Simulation summary

We ran r2SCAN+SOC on tetragonal Au2Ag (No. 139) and found that its formation energy is -0.05 eV/atom. When an Au dopant on an Ag site (Au_Ag) (site 2 of 5) in orthorhombic SrLaAg10 (No. 47) (1/20 substitution) is calculated with WC, the density of states within about 0.4 eV of the Fermi level is 0.493 states/eV per atom. When monoclinic FeMnPtPd2Ni3 (No. 6) is calculated with GGA-PBEsol, the volume is 12.7 Å³/atom. We ran r²SCAN on monoclinic Ti2V3Si4 (No. 14) and found that its lattice constant a is 6.443 Å, its lattice constant b is 6.436 Å, its lattice constant c is 6.316 Å, its density is 4.862 g/cm³, its mean distance to the nearest neighbour is 2.425 Å and its β of the conventional cell is 109.7 °. We ran HSE on a neutral missing Ir atom (V_Ir) (next to 3 Ca and 6 Sn) in trigonal CaIrSn (No. 157) (27-atom supercell) and found that its density of states within about 0.4 eV of the Fermi level is 0.447 states/eV per atom. When the tetragonal ZrIr4Sn6(001) surface (No. 121) (9.6 Å thin film) is calculated with PET-OMAD-S (machine-learned potential), the surface energy is 1.18 J/m2. When a neutral missing Ir atom (V_Ir) (next to 12 Ir) in cubic Ir7Rh (No. 225) (32-atom supercell, Rh-rich conditions) is calculated with GGA-PBEsol (remark: doubtful), the formation energy is 2.00 eV. We ran r²SCAN on the orthorhombic Mg2YAu(100) surface (No. 63) (10.9 Å thin film) and found that its mean distance to the nearest neighbour is 2.791 Å, its distance between the film's outermost nuclei is 8.726 Å and its shortest distance between two atoms is 2.724 Å. We ran SevenNet-0 (machine-learned potential) on Y2Hf3TiRh6 (I4mm) and found that its volume is 18.2 Å³/atom. We ran DD-r2SCANH on monoclinic Y4Zn2Ge2AsN7 (No. 6) (far configuration) and found that its calculated widest gap near the Fermi level is 2.536 eV and its calculated gap between filled and empty levels is 2.536 eV. When the orthorhombic Ta3Pd(100) surface (No. 65) (6.9 Å thin film) is calculated with PET-OMat-S (machine-learned potential), the surface energy is 2.52 J/m2. We ran r2SCAN+D4 on a Br dopant on a Se site (Br_Se) in tetragonal Cs4KCuO2Se (No. 123) (1/4 substitution) (remark: doubtful: the moment doesn't fit the electron count, so bands are partly filled on this k-mesh) and found that its calculated widest gap near the Fermi level is 0.747 eV and its calculated gap between filled and empty levels is 0.000 eV. We ran r²SCAN on a neutral Ga vacancy (next to 6 Ga, 4 Hf and 2 Mo) in Hf2MoGa5 (I4/mmm) (32-atom cell) and found that its mean outward shift of the defect site's first shell of neighbours is -0.051 Å and its largest shift of a host atom is 0.132 Å. We ran HSE on orthorhombic Cs2AlH3F2 (No. 38) and found that its calculated band gap is 3.97 eV. When Si substituting for Mg in wolframite-type MgMoO4 (P2/c) (1 in 4) is calculated with GGA-PBEsol (remark: doubtful: two programs disagree under PBEsol), the largest spin moment on one atom is 0.295 μB. When the orthorhombic PtNi2(010) surface (No. 63) (11.0 Å thin film) is calculated with r2SCAN+rVV10, the work function is 5.33 eV.